Simulation summary

Calculations on the reaction Ru(Me-amd)(CO)* → Ru(CO)* + Me-amd* on Ru(10-11) (Me-amd: N,N'-dimethylacetamidinate) with RPBE//rev-vdW-DF2 (remark: this method puts whole depositions too far uphill; close to its periodic image, so may depend on the cell's size) yield a reaction energy (each species adsorbed separately) of -0.49 eV.
With rev-vdW-DF2, we obtain for the I-transfer step from adsorbed MoO2I2 to the Mo(321) surface, MoO2I2* → MoO2I* + I* (remark: this method puts whole depositions too far uphill) a reaction energy (each species adsorbed separately) of -0.19 eV.
With r2SCAN+rVV10, we obtain for the reaction O-H* + CoCp2 → O-Co(C5H5)* + CpH (CoCp2 = bis(cyclopentadienyl)cobalt) at a full inhibitor layer of acetic acid (bound by AcOH + OH* → C2H3O2* + H2O; 3.4 per nm²), less one molecule per cell, on a-SiO2 with an OH site density of 4.1 sites/nm² (simulation cell cross-section 1.45 nm²) (remark: not checked against measurements; its electronic state is in doubt; one patch of a glass that a learned potential made; the slab has a lower form) a reaction energy (from the separated reactants to the separated products) of 0.62 eV.